We ran DFT (PBEsol) on a neutral silicon interstitial (Si_i) in Si5C [No. 10] (24-atom cell) and found that its electronic DOS in a window of about ±0.4 eV centered on the Fermi energy is 0.168 states/eV per atom.
We ran DFT (r2SCAN) on the (100) surface of AgPd2Ti2 [No. 127] (14.8 Å film) and found that its vacuum work function is 3.93 eV.
We ran EAM (force field) on the (100) surface of Cu4Ag2Ni [No. 107] (5.5 Å film) (remark: doubtful: the cells may differ in a second way, such as a distortion that only some of them made, so their differences needn't come from the stated change) and found that its E_surf is 1.41 J m⁻².
We ran DFT (r2SCAN) on neutral interstitial oxygen (O_i) in MoW [No. 146] (32-atom cell) and found that its maximum host-atom displacement is 0.263 Å.
We ran DFT (PBEsol) on NiZr3 [No. 63] and found that its average volume per atom is 19.2 Å3/atom.
We ran hybrid DFT (HSE06) on the neutral ruthenium vacancy (V_Ru) (site 1 of 2) in Al7AgPt5Ru2 [No. 8] (45-atom cell, from the pure elements) (remark: doubtful: it includes the strain energy of another functional's geometry) and found that its formation energy E_f is 1.02 eV.
We ran BEEF-vdW on the (100) surface of Zn2Pd2Zr [No. 127] (11.0 Å film) and found that its electronic DOS in a window of about ±0.2 eV centered on the Fermi energy is 0.705 states/eV per atom.
We ran DFT (LDA) on the neutral gallium vacancy (V_Ga) in GaCoRuZr [No. 216] (32-atom cell) and found that its electronic DOS in a window of about ±0.4 eV centered on the Fermi energy is 0.585 states/eV per atom.
When the (100) surface of Ni3Rh [No. 139] (7.1 Å film) is calculated with hybrid DFT (HSE06) (remark: doubtful: it includes the strain energy of another functional's geometry), the E_surf is 1.67 J m⁻².
We ran DFT (LDA) on silicon substituting for gallium (Si_Ga) (next to 1 P and 3 Sb) in Al2Ga4P3Sb3 [No. 6] (1 in 8) (remark: doubtful: it includes the strain energy of another functional's geometry) and found that its energy of substitution is 0.92 eV.
When the (100) surface of RuAsSe [No. 14] (11.2 Å film) is calculated with hybrid DFT (HSE06), the electron affinity (EA) is 4.73 eV.
When the (100) surface of LaNaRb2F6 [No. 87] (6.3 Å film) is calculated with DFT (PBEsol), the ionization potential (IP) is 7.08 eV.